* gaseous W(OMe)3, name: trimethoxotungsten: CCSD(T)//ωB97X-D3(BJ) (remark: not checked against measurements) vertical ionization energy 6.27 eV, adiabatic ionization energy 5.35 eV, adiabatic electron affinity 0.34 eV, anion vertical detachment energy 0.69 eV
* gaseous LaEt3, name: triethyllanthanum: PBE0-D3(BJ)//ωB97X-D3(BJ) (remark: not checked against measurements) vertical ionization energy 7.16 eV, adiabatic ionization energy 6.49 eV, adiabatic electron affinity 0.18 eV, anion vertical detachment energy 0.60 eV
* gaseous Nb(SiMe3)Cl4, name: tetrachloro(trimethylsilyl)niobium: ωB97M-V//ωB97X-D3(BJ) (remark: not checked against measurements) vertical ionization energy 8.85 eV, adiabatic ionization energy (the cation is rearranged) 6.61 eV, vertical electron affinity 2.24 eV, adiabatic electron affinity 2.77 eV, anion vertical detachment energy 3.15 eV
* gaseous Cu(MeCp)2, name: bis(methylcyclopentadienyl)copper: ωB97M-V//ωB97X-D3(BJ) (remark: not checked against measurements; spin-contaminated) vertical ionization energy 6.96 eV